| crystal | symmetry | system | theory | result |
|---|---|---|---|---|
| SrMg$_{2}$N$_{2}$(11$\bar{2}$0) surface | P$\bar{3}$m1 | 5.5 Å thick layer | PBE | mean distance to the nearest neighbour 2.202 Å; distance between the film's outermost nuclei 3.857 Å; shortest distance between two atoms 2.052 Å |
| SnSiO$_{4}$(100) surface | P$\bar{4}$2$_{1}$m | 4.5 Å thick layer | PBEsol+D3(BJ) | electron affinity 5.34 eV |
| Ni$_{9}$Al$_{2}$Ge(0001) surface | P$\bar{3}$m1 | 6.1 Å thick layer | PBEsol | mean distance to the nearest neighbour 2.451 Å; distance between the film's outermost nuclei 4.223 Å; shortest distance between two atoms 2.442 Å |
| CuPt-ordered InGaAs2 | R3m | neutral In vacancy, 28-atom cell, from the pure elements | PBEsol | defect formation energy 2.82 eV |